First-principles data

Crystal  Symmetry  Functional  Computed electronic band gap [eV]
Mo₂RhAg  Pmmm  LDA  0.0